When C4NbTaTi2 [P4mm, no. 99] is calculated with hybrid DFT (HSE06) (remark: doubtful: it includes the strain energy of another functional's geometry), the heat of formation is -0.91 eV/atom.
When a neutral Y-site vacancy (V_Y) in a sheet of HSe2Y (32-atom supercell) is calculated with r²SCAN+D3(BJ)-ATM, the net spin magnetic moment per cell is 1 Bohr magnetons and the highest spin magnetic moment among all atomic sites is 0.152 Bohr magnetons.
When the (11-20) surface of KScO2 [P63/mmc] (4.8 Å film) is calculated with hybrid DFT (HSE06), the valence band maximum below the vacuum level is 4.16 eV.
We ran LAK on a neutral Cu interstitial in Pb4SnS5 [C2/m] (30-atom cell, from the pure elements) (remark: doubtful: it includes the strain energy of another functional's geometry) and found that its formation energy E_f is 2.19 eV.
We ran WC on Cl at the N position (Cl_N) in β-GaN (sublattice concentration 1/16) (remark: doubtful) and found that its net spin magnetic moment per cell is 0.311 Bohr magnetons and its highest spin magnetic moment among all atomic sites is 0.010 Bohr magnetons.
We ran DFT (r2SCAN) on Au2InMg3 (110) [Pmc2_1, no. 26] (film 4.0 angstroms in thickness) and found that its surface energy per unit area is 0.85 J/m2.
We ran hybrid DFT (HSE06) on AsGaNa (001) [C2/m, no. 12] (film 21.3 angstroms in thickness) and found that its theoretical E_gap is 0.81 eV.
We ran HISS on a (100) film of WRh2Co (about 8 Å thick ({0001} on the underlying hexagonal axes), with Mo for the outermost Co) (remark: doubtful) and found that its workfunction is 5.39 eV.
When ordered In0.8Al0.2N [I-4m2, no. 119] is calculated with DFT (r2SCAN), the effective mass of electrons is 0.06 m0.
We ran SevenNet-0 (machine-learned potential) on Al2CoIr [P4/mmm, no. 123] and found that its average volume per atom is 12.6 A^3/atom.
When Cu2LaLuO5 [Cm, no. 8] is calculated with MACE-MPA-0 (machine-learned potential), the incompressibility is 121 GPa.
When Hf at the Al position (Hf_Al) in AgAlTe2 [I-42d, no. 122] (sublattice concentration 1/10) is calculated with MVS, the net spin magnetic moment per cell is 1.004 Bohr magnetons and the highest spin magnetic moment among all atomic sites is 0.616 Bohr magnetons.